Computed values

MVS gives NaCaLuF<sub>6</sub> (P3, #143) an electron band mass of 0.56 m₀.
SCAN gives BaSnCl<sub>4</sub> (P4/mmm, #123) an electron band mass of 0.46 m₀.
HISS+SOC predicts that GaAl<sub>3</sub>P<sub>3</sub>Sb (R3m, #160) has an electron band mass of 0.25 m₀.
rVV10 gives CaB<sub>2</sub>Te<sub>4</sub> (I4/m, #87) an electron band mass of 0.51 m₀.